[r2SCAN] PtPdV₆Si₃Ge (Pm): mean atomic volume = 13.6 A^3/atom